Simulation summary

When a substitutional S impurity at the O site in tetragonal IrCs3O4 (I4/mmm) (substitution level 1/16) is calculated with MACE-MPA-0 (machine-learned potential), the substitution energy E_sub is 1.66 eV. When orthorhombic CuAu2(0 1 0) surface (Pnma) (8.0 Å thick film) is calculated with vdW-DF3-opt1 (remark: doubtful), the density of states N(E) averaged over approximately EF ± 0.2 eV is 0.353 states/eV per atom. When Sn substituting for In (next to 2 As and 2 P) in InGa3P2As2 (Pmm2) (1 in 4) is calculated with HSE06, the calculated widest gap in the density of states around EF is 1.333 eV and the calculated highest occupied to lowest unoccupied eigenvalue gap is 0.000 eV. When trigonal TlScGeBr6 (P312) is calculated with SevenNet-l3i5 (machine-learned potential), the VRH shear modulus G is 4.61 GPa, the E_VRH is 12.35 GPa, the elastic constant C11 is 27.70 GPa, the elastic constant C12 is 16.38 GPa, the elastic constant C13 is 9.92 GPa and the elastic constant C33 is 10.29 GPa.